Calculated properties

Q: What does PBEsol give for SiSn (Cm) (+1% biaxial strain in the (001) plane)?
A: The average in-plane normal stress (+ tensile, − compressive) is 0.606 GPa.

Q: What does PBEsol give for In3O6Sc (R3, No. 146) (biaxially strained by +3% in the (0001) plane)?
A: The average in-plane normal stress (+ tensile, − compressive) is 8.982 GPa.

Task: estimate the PBE result for GaO3Sc (C2/m, No. 12) ((010) in-plane biaxial strain of +2.4%, no out-of-plane cell relaxation).
Answer: average in-plane normal stress (+ tensile, − compressive) 7.229 GPa

Task: estimate the r²SCAN result for SrCaTi2O6 (Cmmm) (+2% biaxial strain in the (001) plane, other dimensions held).
Answer: average in-plane normal stress (+ tensile, − compressive) 7.563 GPa

Q: What does PBE give for ordered Si0.5Ge2.5N4 (Pm, No. 6) ((001) in-plane biaxial strain of +3%, no out-of-plane cell relaxation)?
A: The average in-plane normal stress (+ tensile, − compressive) is 11.81 GPa.

Q: What does PBEsol give for orthorhombic Cu2GeSe3 (Imm2) (+0.5% biaxial strain in the (001) plane) (remark: doubtful)?
A: The average in-plane normal stress (+ tensile, − compressive) is 0.318 GPa.

Task: estimate the PBE result for ordered In1.5Ga0.5O3 (R3, No. 146) ((0001) in-plane biaxial strain of -3%, no out-of-plane cell relaxation).
Answer: average in-plane normal stress (+ tensile, − compressive) -14.39 GPa

Task: estimate the PBEsol result for Au4Pd (C2/m, No. 12) (biaxially strained by +3% in the (010) plane).
Answer: average in-plane normal stress (+ tensile, − compressive) 4.415 GPa

Task: estimate the rev-vdW-DF2 result for Al3B5N8 (C2, No. 5) (biaxially strained by +3% in the (100) plane).
Answer: average in-plane normal stress (+ tensile, − compressive) 17.89 GPa

Q: What does PBEsol give for Cr4CuO8Zn (I-4m2, No. 119) (biaxially strained by +3.6% in the (100) plane) (remark: doubtful)?
A: The average in-plane normal stress (+ tensile, − compressive) is 9.147 GPa.

Task: estimate the PBE result for ordered Mg0.2Cd0.8Te (Imm2, No. 44) (biaxially strained by +2.4% in the (010) plane).
Answer: average in-plane normal stress (+ tensile, − compressive) 1.398 GPa

Task: estimate the PBE result for Ag5PdSn2 (Pmm2, No. 25) ((100) in-plane biaxial strain of +3%, no out-of-plane cell relaxation).
Answer: average in-plane normal stress (+ tensile, − compressive) 4.598 GPa

Q: What does revPBE give for zinc-blende GaSb ((110) in-plane biaxial strain of +2.4%, no out-of-plane cell relaxation) (remark: doubtful)?
A: The average in-plane normal stress (+ tensile, − compressive) is 2.230 GPa.

Q: What does LDA give for Ba2CaO12SrTi4 (I4/mmm, No. 139) ((110) in-plane biaxial strain of +2%, no out-of-plane cell relaxation)?
A: The average in-plane normal stress (+ tensile, − compressive) is 8.372 GPa.

Task: estimate the PBE result for GaInO3 (R32, No. 155) ((0001) in-plane biaxial strain of +2.4%, no out-of-plane cell relaxation).
Answer: average in-plane normal stress (+ tensile, − compressive) 9.452 GPa

Task: estimate the LDA result for NiRu (R-3m, No. 166) (biaxially strained by +0.8% in the (0001) plane) (remark: doubtful).
Answer: average in-plane normal stress (+ tensile, − compressive) 4.939 GPa